* CdZnHg2SeTe3 (Cm): WC (remark: doubtful: it includes the strain energy of another functional's geometry) ΔE_mix vs. R3m CdHg₃SeTe₃ and R3m CdZn₃SeTe₃ 3.621 meV atom⁻¹